Computed values

Formula & Space group & Functional & Mixing energy relative to CdS and CdSe in the F-43m structure [meV/atom] \\
\hline
Cd4SeS3 & P-43m & PBE & 4.720 \\